First-principles data

r2SCAN+D3(BJ) gives Sn3S2Se4 (Cm) (+1.5% biaxial strain in the (001) plane) a volume of 25.7 Å³ per atom.

LDA predicts that Ga4PSb3 (Cmmm) has a density of states within about 0.2 eV of the Fermi level of 0.491 states/eV per atom.

r²SCAN gives ZnPt3Ca2 (R-3m) a resistivity times mean free path, ρλ (along c) of 16.55 10⁻¹⁶ Ω m².

HSE06 predicts that tungsten(V) oxytribromide (C2/m) (+2% strain applied along the [100] axis) has a density of states within about 0.2 eV of the Fermi level of 0.464 states/eV per atom.

PBEsol predicts that WTaGeSi3 (Cm) has a density of states within about 0.2 eV of the Fermi level of 0.236 states/eV per atom, a shear modulus (Hill average) of 163.4 GPa, a Young's modulus (Hill average) of 386.3 GPa, a Drude plasma energy (mean over directions) of 4.249 eV, a resistivity times mean free path, ρλ (mean over directions) of 18.35 10⁻¹⁶ Ω m² and a Poisson's ratio (Hill average) of 0.182.

HSE06 gives ZnCo2Nb (Fm-3m) (+1.2% biaxial strain parallel to (001)) (remark: doubtful) a volume of 14.1 Å³ per atom.

HSE06 gives HgCdS2 (Cm) a calculated band gap of 1.18 eV.

BEEF-vdW gives AgCdTi4 (P4/mmm) a formation energy of -0.03 eV per atom.

PBEsol predicts that LaLuCu2O2S2 (P4mm) has an elastic Debye temperature of 280.6 K.

PBEsol predicts that Be2SrAs2 (I4/mmm) has a mean electron effective mass of 0.59 electron masses.

MEAM (force field) predicts that CrNi5 (P-62m) has a bulk modulus of 186 GPa.

PBEsol predicts that γ-Rh2SrAs2 (+1.2% strain applied along the [001] axis) has a calculated band gap of 0.00 eV.

OFR2 gives PdLaGe2Si (I4mm) (+1% biaxial strain parallel to (100)) (remark: doubtful) an energy relative to the unstrained cell of 1.697 meV/atom.

vdW-DF3-opt1 predicts that Ca3Mg (Pm-3m) has a calculated band gap of 0.00 eV.

PBEsol gives Li2KF3 (I4/mmm) (lattice parameters set to RbLi2F3 values) (remark: without LO-TO splitting) a highest zone-center phonon frequency of 464 cm⁻¹.

PET-MAD-S 1.6 (machine-learned potential) predicts that AgCs5Br4 (I4/mmm) has a lowest optical phonon at the zone centre (negative if imaginary) of 14.21 cm⁻¹.

r²SCAN gives NiIrSrP2 (I-4m2) (lattice parameters set to CaIrNiP2 values) a resistivity from phonons at 300 K (in the basal plane) of 78.79 μΩ cm, a resistivity from phonons at 300 K (along c) of 36.59 μΩ cm, an electron-phonon coupling constant λ of 0.700 and an electrons' mean free path at 300 K of 3.931 nm.

HLE17 gives Mg4PbSeTe4 (I4/mmm) (remark: doubtful) a hole mass (harmonic mean over directions) of 0.514 m_e.

r²SCAN gives SnCu2 (P-3m1) (lattice parameters set to Cu2Al values) a mean distance to the nearest neighbour of 2.467 Å and a mean distance from the Sn site to its 14 nearest neighbours of 2.709 Å.

HSE06 predicts that Sc3Si2 (P4/mbm) has a calculated band gap of 0.00 eV.

LDA gives TlO3Cl (R3m) a static dielectric constant of 14.7.

HSE06 predicts that VTa2C3 (P4/mmm) (remark: doubtful: it includes the strain energy of another functional's geometry) has a formation energy of -0.63 eV per atom.

r²SCAN gives ZnAlPS (R3m) (+1% biaxial strain in the (10-10) plane) a volume of 20.2 Å³ per atom.

AM05 gives CuAgCaSi2 (I-4m2) an elastic constant C33 of 180.1 GPa, an elastic constant C44 of 57.65 GPa, a Poisson's ratio (Hill average) of 0.273, a longitudinal speed of sound in a polycrystal of 5.622 km/s, a transverse speed of sound in a polycrystal of 3.143 km/s and an elastic Debye temperature of 403.9 K.

BEEF-vdW gives CaRu2P2 (I4/mmm) a formation energy of -0.89 eV per atom.

LDA gives In3Ti (I4/mmm) a formation energy of -0.15 eV per atom.

rVV10 predicts that hafnium(II) chloride (R3m) has a highest zone-centre vibration of the computed cell of 296.7 cm⁻¹.

HSE06 gives AlBP2 (P-4m2) a calculated smallest direct gap of 1.576 eV.

HSE06 predicts that InBi (P4/nmm) (+2.4% biaxial strain in the (001) plane) has a mean Fermi velocity of 7.214 10⁵ m/s and a mean in-plane stress, positive in tension of 1.512 GPa.

r²SCAN gives Zn5CaO6 (P31m) a hole mass (harmonic mean over directions) of 0.866 m_e.

r²SCAN gives AlInS3 (Cc) (remark: without LO-TO splitting) a highest zone-center phonon frequency of 495 cm⁻¹.

r²SCAN predicts that Sn2Ge2S3Se (Cm) (remark: doubtful: it relaxed to a cell whose proportions differ from the given one's by over 8%) has a formation energy of -0.29 eV per atom.